Crystal	Symmetry	System	Method	Result
SrHfO3	R3m	on the lattice of SrTiO3	WC	electron effective mass m* 0.41 m0
Sn3Ge3Si4	Imm2	-	GGA-PBEsol	density of states within about 0.2 eV of the Fermi energy 0.069 states/eV per atom
Th2Sn3Bi3	R-3m	+3% axial strain in the [0001] direction	r²SCAN	mean transverse normal strain -0.904 %
L12 LiAl3	-	+0.75% axial strain in the [111] direction	CHGNet 0.3.0 (machine-learned potential)	softest optical mode frequency at q = 0 (negative if unstable) 148.3 1/cm